DFT results

* CuGaSTe [Cc]: PET-MAD-S 1.6 (machine-learned potential) bulk modulus 64 GPa
* Cu2TiF6 [P-31m]: PBEsol (remark: without LO-TO splitting) highest Γ-point phonon frequency 504 cm^-1
* TiCoCuZn [F-43m]: r2SCAN density 7.607 g/cm^3, average distance from each atom to its closest neighbor 2.557 Å, lattice parameter along the a axis 5.904 Å, average nearest-neighbor distance at the 8-coordinate Cu site 2.557 Å
* Ti5Al3 [Cmmm]: r2SCAN heat of formation -0.34 eV atom⁻¹